Simulation summary

CuCr2O7·2H2O (P21/c) by r²SCAN+U+rVV10 → 1s orbital population per H atom (occupied states) 0.3, occupied H 1s band centre relative to the VBM -6.95 eV
ordered Ba0.5Sr0.5HCl (P4mm) by DFT (r2SCAN) → 5p orbital population per Ba atom (occupied states) 6.0, occupied Ba 5p band centre relative to the VBM -10.94 eV, 1s orbital population per H atom (occupied states) 1.7, occupied H 1s band centre relative to the VBM -0.24 eV, 3p orbital population per Cl atom (occupied states) 5.8, occupied Cl 3p band centre relative to the VBM -2.33 eV
C8H10N2OS (P-1) by r²SCAN+rVV10 → 2p orbital population per N atom (occupied states) 3.9, occupied N 2p band centre relative to the VBM -6.15 eV, 3p orbital population per S atom (occupied states) 4.5, occupied S 3p band centre relative to the VBM -1.46 eV
CaRhGaGe2 (I-4m2) by DFT (r2SCAN) → 4s orbital population per Ge atom (occupied states) 1.3, occupied Ge 4s band centre relative to E_F -9.36 eV, 4p orbital population per Ge atom (occupied states) 3.1, occupied Ge 4p band centre relative to E_F -3.62 eV
In3AgPd2Y2La (Amm2) by DFT (r2SCAN) → 5p orbital population per In atom (occupied states) 2.3, occupied In 5p band centre relative to E_F -2.20 eV
Pd3Cu2Au3 intermetallic (Immm) by DFT (r2SCAN) → 4d orbital population per Pd atom (occupied states) 9.5, occupied Pd 4d band centre relative to E_F -2.22 eV, 3d orbital population per Cu atom (occupied states) 9.8, occupied Cu 3d band centre relative to E_F -2.15 eV, 5d orbital population per Au atom (occupied states) 9.7, occupied Au 5d band centre relative to E_F -4.19 eV
Zr12RhIn3 intermetallic (P4/mmm) by DFT (r2SCAN) → 4d orbital population per Zr atom (occupied states) 3.1, occupied Zr 4d band centre relative to E_F -1.48 eV, 4d orbital population per Rh atom (occupied states) 8.2, occupied Rh 4d band centre relative to E_F -2.73 eV, 5s orbital population per In atom (occupied states) 1.1, occupied In 5s band centre relative to E_F -6.24 eV
Rh4PtGa intermetallic (Cmmm) by DFT (r2SCAN) → 4p orbital population per Ga atom (occupied states) 2.2, occupied Ga 4p band centre relative to E_F -4.34 eV
Rb4AgAuP2 (rubidium silver gold phosphide) (C2/m) by r²SCAN+rVV10 → 4p orbital population per Rb atom (occupied states) 6.0, occupied Rb 4p band centre relative to the VBM -12.22 eV, 4d orbital population per Ag atom (occupied states) 9.8, occupied Ag 4d band centre relative to the VBM -4.28 eV, 5d orbital population per Au atom (occupied states) 9.7, occupied Au 5d band centre relative to the VBM -3.92 eV
Zr2NiAu3Al2 intermetallic (P3m1) by DFT (r2SCAN) → 4d orbital population per Zr atom (occupied states) 3.1, occupied Zr 4d band centre relative to E_F -2.74 eV, 3d orbital population per Ni atom (occupied states) 8.9, occupied Ni 3d band centre relative to E_F -2.08 eV, 5d orbital population per Au atom (occupied states) 9.5, occupied Au 5d band centre relative to E_F -5.86 eV
C8H24N2O4S (P42/nmc) by r²SCAN+rVV10 → 2p orbital population per N atom (occupied states) 2.3, occupied N 2p band centre relative to the VBM -6.29 eV, 3p orbital population per S atom (occupied states) 1.2, occupied S 3p band centre relative to the VBM -5.49 eV
PbCdZnF6 (P-31c) by DFT (r2SCAN) → 3d orbital population per Zn atom (occupied states) 10, occupied Zn 3d band centre relative to the VBM -3.43 eV, 2p orbital population per F atom (occupied states) 5.7, occupied F 2p band centre relative to the VBM -2.99 eV
LaAgAuSn intermetallic (F-43m) by DFT (r2SCAN) → 5d orbital population per La atom (occupied states) 2.4, occupied La 5d band centre relative to E_F -2.92 eV, 4f orbital population per La atom (occupied states) 0.2, occupied La 4f band centre relative to E_F -2.33 eV, 4d orbital population per Ag atom (occupied states) 9.8, occupied Ag 4d band centre relative to E_F -5.23 eV
TiMnTeO6 (P-31c) by r²SCAN+U → 3d orbital population per Mn atom (occupied states) 5.1, occupied Mn 3d band centre relative to the VBM -1.91 eV, 3d orbital population per Ti atom (occupied states) 1.9, occupied Ti 3d band centre relative to the VBM -3.84 eV, 5s orbital population per Te atom (occupied states) 0.7, occupied Te 5s band centre relative to the VBM -9.95 eV
stillwellite-type PbBPO5 by DFT (r2SCAN) → 3p orbital population per P atom (occupied states) 1.1, occupied P 3p band centre relative to the VBM -5.39 eV, 2p orbital population per O atom (occupied states) 5.0, occupied O 2p band centre relative to the VBM -3.22 eV
WCr2Pt8 intermetallic (Immm) by DFT (r2SCAN) → 5d orbital population per W atom (occupied states) 4.8, occupied W 5d band centre relative to E_F -3.85 eV, 3d orbital population per Cr atom (occupied states) 4.8, occupied Cr 3d band centre relative to E_F -1.95 eV, 5d orbital population per Pt atom (occupied states) 8.9, occupied Pt 5d band centre relative to E_F -3.69 eV
Mg7Ga2Al2 intermetallic (P-1) by DFT (r2SCAN) → 4s orbital population per Ga atom (occupied states) 1.5, occupied Ga 4s band centre relative to E_F -6.58 eV, 4p orbital population per Ga atom (occupied states) 3.4, occupied Ga 4p band centre relative to E_F -2.71 eV, 3p orbital population per Al atom (occupied states) 3.3, occupied Al 3p band centre relative to E_F -2.74 eV
KBaYB2O6 (R3m) by DFT (r2SCAN) → 3p orbital population per K atom (occupied states) 6.0, occupied K 3p band centre relative to the VBM -12.22 eV, 5p orbital population per Ba atom (occupied states) 5.9, occupied Ba 5p band centre relative to the VBM -11.19 eV, 4d orbital population per Y atom (occupied states) 1.2, occupied Y 4d band centre relative to the VBM -3.45 eV
WMo3 (P4/mmm) by DFT (r2SCAN) → 5d orbital population per W atom (occupied states) 4.8, occupied W 5d band centre relative to E_F -3.10 eV, 4d orbital population per Mo atom (occupied states) 5.2, occupied Mo 4d band centre relative to E_F -3.00 eV
Sr2Pd3CuSi4 (strontium palladium copper silicide) (P-4m2) by DFT (r2SCAN) → 4d orbital population per Pd atom (occupied states) 9.3, occupied Pd 4d band centre relative to E_F -3.97 eV, 3d orbital population per Cu atom (occupied states) 9.7, occupied Cu 3d band centre relative to E_F -3.39 eV, 3p orbital population per Si atom (occupied states) 3.1, occupied Si 3p band centre relative to E_F -3.04 eV
La8Ag2Zn (C2/m) by DFT (r2SCAN) → 5d orbital population per La atom (occupied states) 2.4, occupied La 5d band centre relative to E_F -1.12 eV, 4f orbital population per La atom (occupied states) 0.1, occupied La 4f band centre relative to E_F -0.78 eV, 4d orbital population per Ag atom (occupied states) 9.7, occupied Ag 4d band centre relative to E_F -5.17 eV
In2Zr6ON (I4/mmm) by DFT (r2SCAN) → 2p orbital population per O atom (occupied states) 4.8, occupied O 2p band centre relative to E_F -7.41 eV, 2p orbital population per N atom (occupied states) 4.0, occupied N 2p band centre relative to E_F -5.19 eV
Cs2KCrBr6 (cesium potassium chromium bromide) (Fm-3m) by r²SCAN+U+rVV10 → 4p orbital population per Br atom (occupied states) 5.6, occupied Br 4p band centre relative to the VBM -1.31 eV
Dy3NiGaS7 (dysprosium nickel gallium sulfide) (P63) by DFT (r2SCAN) → 5d orbital population per Dy atom (occupied states) 1.8, 3d orbital population per Ni atom (occupied states) 8.5, occupied Ni 3d band centre relative to the VBM -2.24 eV, 4s orbital population per Ga atom (occupied states) 0.9, occupied Ga 4s band centre relative to the VBM -7.93 eV, 4p orbital population per Ga atom (occupied states) 1.7